Simulation summary

Rb2Cu2ZrTe4 in C222, no. 21 was studied in r²SCAN+rVV10, where its energy of formation equals -0.88 eV/atom.

KCu6O8 in C2/m, no. 12 was studied in r²SCAN+U+rVV10, where its energy of formation equals -0.67 eV/atom.

Within r²SCAN+rVV10, HfTi3C4 in Pm-3m, no. 221 is found to have an energy of formation of -0.99 eV/atom.

BiCuF8 in P-1, no. 2 (no spin) was studied in HSE06+D3, where its energy of formation equals -1.55 eV/atom.

Lu2HfS5 in P-1, no. 2 was studied in r²SCAN+D4, where its energy of formation equals -2.12 eV/atom.

YMg2SbN4 in P2/c, no. 13 was studied in r²SCAN+rVV10, where its energy of formation equals -0.92 eV/atom.

Within r²SCAN+rVV10, Hf10Ta2Be4HgSi8Te4 in P2/m is found to have an energy of formation of -0.73 eV/atom.

LiCu3 in P6_3/mmc, no. 194 was studied in r²SCAN, where its energy of formation equals 0.00 eV/atom.

Within HSE06, CdCN2 in R-3m is found to have an energy of formation of 0.09 eV/atom.

ZnAl4As4Te in Cmc21 was studied in r²SCAN, where its energy of formation equals -0.58 eV/atom.

Bi2HgO4 in P-1 was studied in r²SCAN+rVV10, where its energy of formation equals -1.05 eV/atom.

Within r²SCAN, Ca2AlPCl4 in P-3m1, no. 164 is found to have an energy of formation of -2.08 eV/atom.

Within r²SCAN, TiVRu2 in Fm-3m, no. 225 is found to have an energy of formation of -0.55 eV/atom.

GdGe26Si26Sb in R3m, no. 160 was studied in r²SCAN, where its energy of formation equals 0.04 eV/atom.

Within r²SCANh, Pt31GeS32 in Cm, no. 8 is found to have an energy of formation of -0.56 eV/atom.

GaAlTe2 in P-6m2, no. 187 was studied in optB86b-vdW, where its energy of formation equals -0.34 eV/atom.

Ca2GeO4 in Pbca, no. 61 was studied in r²SCAN, where its energy of formation equals -2.71 eV/atom.

PbBi6O4(PO4)4 in P-1 was studied in r²SCAN, where its energy of formation equals -1.95 eV/atom.

Nd3Pt2 in R-3, no. 148 was studied in r²SCAN, where its energy of formation equals -1.03 eV/atom.

Within r²SCAN, La3N4H3 in I4mm is found to have an energy of formation of -1.02 eV/atom.

AcSnGe in Cmcm, no. 63 was studied in LDA, where its energy of formation equals -0.63 eV/atom.

Within r²SCAN+rVV10, MgHg3Te4 in P-43m, no. 215 is found to have an energy of formation of -0.36 eV/atom.

MgMoN2 in R-3m, no. 166 was studied in r²SCAN, where its energy of formation equals -0.80 eV/atom.

Within r²SCAN, NdOsGeSi2 in I4mm, no. 107 is found to have an energy of formation of -0.62 eV/atom.

Ag3F2 in Im-3m was studied in r²SCAN+rVV10, where its energy of formation equals -0.68 eV/atom.

Within r²SCAN, Al14P8Te9 in P2_1, no. 4 is found to have an energy of formation of -0.61 eV/atom.

zincblende MgSe was studied in r²SCAN+rVV10, where its energy of formation equals -1.45 eV/atom. As measured, MgSe (rocksalt, Fm-3m) has a formation enthalpy of -272.3 kJ/mol (298 K).

TiSbTe4 in Cm was studied in r²SCAN+D4, where its energy of formation equals -0.40 eV/atom.

Zr2NF2 in P-3m1, no. 164 was studied in r²SCAN, where its energy of formation equals -2.69 eV/atom.

K3AgTe in R3c, no. 161 was studied in r²SCAN+rVV10, where its energy of formation equals -0.51 eV/atom.

BiO(NO3) in Cmme, no. 67 was studied in optB86b-vdW, where its energy of formation equals -0.73 eV/atom.

Within r²SCAN+rVV10, Tl2ZnTe2 in P4_2/mcm, no. 132 is found to have an energy of formation of -0.36 eV/atom.